## rhombohedral ScIn₃S₆ in R3, no. 146
r2SCAN results
density: 4.38 g/cm³
formation energy ΔEcp relative to the most competing phases: 38 meV atom⁻¹
E_coh: 3.98 eV atom⁻¹

## Sr3AlSb2P in Cmce
HSE06 results
calculated min. direct gap: 1.20 eV
calculated fundamental gap including spin–orbit effects: 1.06 eV

## Mg2ZrV2O6 in Pnma
r2SCAN+U results
net magnetization: 0.00 Bohr magnetons per atom

## Mg16Ge10Si6AsN31 in P1
DD-RSH-CAM with spin-orbit coupling results
calculated energy band gap: 4.21 eV

## Co3V2O8 in Cmce
r2SCAN+U results
max. atomic moment: 2.59 Bohr magnetons
saturation magnetisation μ_0M_s: 0.73 T
energy change from FM to the most stable non-FM ordering: 2 meV per magnetic atom

## tetragonal Cs₂La₂ThTi₂O₁₀ in I4/mmm, no. 139
r2SCAN results
V/N: 16.2 Å^3/atom

## rhombohedral YHfN₂ in R3̄m, no. 166
PBEsol results
V/N: 12.6 Å^3/atom

## cubic MnFeRh₂ in Fm3̄m, no. 225
r2SCAN results
density: 9.55 g/cm³
formation energy ΔEcp relative to the most competing phases: -6 meV atom⁻¹
E_coh: 5.06 eV atom⁻¹
density of states at the Fermi level: 0.29 per eV per atom

## tetragonal Sm₂Ni₂Si₂Br in P4̄m2, no. 115
r2SCAN results
formation enthalpy: -1.06 eV atom⁻¹

## triclinic Be₂ZnP₆ in P1̄, no. 2
r2SCAN results
formation enthalpy: -0.38 eV atom⁻¹

## triclinic Ba₃ZnV₄(PO₄)₈ in P1, no. 1
r2SCAN+U results
shear modulus of elasticity: 41 GPa
tensile modulus: 100 GPa

## GaTi2GeTe2 in P-4m2
r2SCAN results
density: 7.02 g/cm³
formation energy ΔEcp relative to the most competing phases: 85 meV atom⁻¹
E_coh: 4.03 eV atom⁻¹
density of states at the Fermi level: 0.27 per eV per atom

## tetragonal Sc₃Rh₅B₂ in P4/mbm, no. 127, (201)-oriented surface
r2SCAN results
WF: 3.74 eV

## monoclinic CoW₃N₆ in Cm, no. 8
r2SCAN results
incompressibility: 209 GPa

## monoclinic Ce₂Hf₅N₉ in C2/m, no. 12
r2SCAN results
V/N: 12.8 Å^3/atom

## monoclinic KCuHfSe₃ in P2₁/m, no. 11
r2SCAN results
formation enthalpy: -1.26 eV atom⁻¹

## monoclinic Sr₂Pa₃Hf₅N₁₀ in C2/m, no. 12, no spin
r2SCAN results
formation enthalpy: -1.72 eV atom⁻¹

## monoclinic Na₂HfMoO₆ in P2₁/c, no. 14
r2SCAN results
net magnetization: 0.00 Bohr magnetons per atom

## Fe3CoB4 in Pmm2
r2SCAN results
max. atomic moment: 2.02 Bohr magnetons
saturation magnetisation μ_0M_s: 0.47 T
magnitude of the spin polarization at the Fermi level: 22 %
energy change from FM to the most stable non-FM ordering: -7 meV per magnetic atom

## triclinic ordered Zn₂Ga₀.₅Al₂.₅S₆ in P1, no. 1
r2SCAN results
shear modulus of elasticity: 25 GPa
tensile modulus: 63 GPa

## rhombohedral BiBS₃ in R3̄, no. 148
HSE06 results
calculated min. direct gap: 1.90 eV
calculated fundamental gap including spin–orbit effects: 1.30 eV

## TlGd9O14 in R3m
r2SCAN results
max. atomic moment: 6.84 Bohr magnetons
saturation magnetisation μ_0M_s: 0.00 T
energy change from FM to the most stable non-FM ordering: -4.7 meV per magnetic atom

## monoclinic MgZn₂O₃ in P2₁/c, no. 14
r2SCAN results
density: 4.55 g/cm³
formation energy ΔEcp relative to the most competing phases: 64 meV atom⁻¹
E_coh: 4.20 eV atom⁻¹

## monoclinic Ca₄GeI₄ in C2/m, no. 12
r2SCAN+rVV10 results
shear modulus of elasticity: 15 GPa
tensile modulus: 37 GPa

## orthorhombic Cs₂PtGe₂ in Cmcm, no. 63
r2SCAN+rVV10 results
V/N: 36.9 Å^3/atom

## orthorhombic VRh₂ in Immm, no. 71
r2SCAN results
V/N: 13.5 Å^3/atom

## cubic K₃AsO₃ in P2₁3, no. 198
r2SCAN+rVV10 results
V/N: 18.8 Å^3/atom

## monoclinic Rb₃Ti₈O₁₇ in Cm, no. 8
r2SCAN results
max. atomic moment: 0.32 Bohr magnetons
saturation magnetisation μ_0M_s: 0.03 T
energy change from FM to the most stable non-FM ordering: 13 meV per magnetic atom

## rhombohedral LaHf₂NbC₂N₂ in R3̄m, no. 166
r2SCAN results
density: 10.23 g/cm³
formation energy ΔEcp relative to the most competing phases: 24 meV atom⁻¹
E_coh: 7.30 eV atom⁻¹
density of states at the Fermi level: 0.30 per eV per atom

## trigonal CsLi₁₇Nb₁₈O₃₆ in P3̄, no. 147
r2SCAN results
incompressibility: 132 GPa

## Ti4Re2OsPd in P4/mmm, (101) surface
r2SCAN results
γ_surf: 2.74 J m⁻²

## Al4Ge3SiTe4 in R-3m
r2SCAN+rVV10 results
formation enthalpy: -0.32 eV atom⁻¹